Simulation summary

## WSTe, sheet
DFT-PBEsol results
remark: doubtful
VBM depth below vacuum: 4.33 eV

## SnS2, 2D slab, uniaxial strain of +1% parallel to the shortest primitive vector
r2SCAN+D3(BJ) results
VBM depth below vacuum: 7.12 eV

## CuTe2Cl, 2D slab, isotropic in-plane strain of +2.4%
WC results
VBM depth below vacuum: 5.15 eV

## NbMo2ReS8, sheet, +2% biaxial strain in its plane
DFT-PBEsol results
VBM depth below vacuum: 5.57 eV

## TlI, 2D slab, isotropic in-plane strain of +3%
DFT-PBEsol results
VBM depth below vacuum: 5.38 eV

## MoSeTe, sheet
DFT-PBE results
remark: doubtful
VBM depth below vacuum: 4.76 eV

## CdI2, 2D slab
DFT-PBE results
VBM depth below vacuum: 6.42 eV

## SnS, 2D slab
DFT (LDA) results
VBM depth below vacuum: 4.81 eV

## ordered InSe0.5S0.5, 2D slab
PBEsol+D3(BJ) results
remark: doubtful
VBM depth below vacuum: 6.24 eV

## ordered Cd0.5Zn0.5F2, 2D slab, +3.6% uniaxial strain along the shortest lattice vector, other dimensions fixed
DFT-PBEsol results
VBM depth below vacuum: 8.68 eV

## ordered WSe1.75S0.25, 2D slab
DFT-r2SCAN results
remark: doubtful
VBM depth below vacuum: 5.32 eV

## ordered PbSe0.5S0.5, 2D slab
HSEsol results
VBM depth below vacuum: 4.67 eV

## BiVBr6, 2D slab, uniaxial strain of +2% parallel to the shortest primitive vector
DFT-PBEsol results
VBM depth below vacuum: 5.53 eV

## BiIn2SbTe6, 2D slab, +2% uniaxial strain along the shortest lattice vector, other dimensions fixed
SCAN results
VBM depth below vacuum: 5.34 eV

## InGaSSe, 2D slab, isotropic in-plane strain of +0.5%
HSE06@PBE results
VBM depth below vacuum: 6.49 eV

## BiScSTe2, sheet, +2% biaxial strain in its plane
DFT-PBEsol results
remark: doubtful
VBM depth below vacuum: 5.97 eV

## Zr2SnPtS8, 2D slab, in the Zr2SnPtSe8 lattice
PW91 results
VBM depth below vacuum: 6.51 eV

## MoS2, 2D slab, isotropic in-plane strain of +3%
DFT (LDA) results
VBM depth below vacuum: 6.03 eV

## BiInSeTe2, 2D slab
DFT-r2SCAN results
VBM depth below vacuum: 5.60 eV

## HfPt2SSe5, 2D slab, +2% uniaxial strain along the shortest lattice vector, other dimensions fixed
PW91 results
remark: doubtful
VBM depth below vacuum: 5.66 eV

## ordered SnSe0.5Te0.5, 2D slab, isotropic in-plane strain of +1%
DFT-PBEsol results
VBM depth below vacuum: 4.16 eV

## AsP, 2D slab, isotropic in-plane strain of -1.5%
HSE06@PBE results
VBM depth below vacuum: 4.61 eV

## MoSe2, 2D slab, uniaxial strain of +0.5% parallel to the shortest primitive vector
HSE03 results
VBM depth below vacuum: 5.64 eV

## ordered In2S0.5Se2.5, 2D slab
DFT-PBEsol results
VBM depth below vacuum: 6.16 eV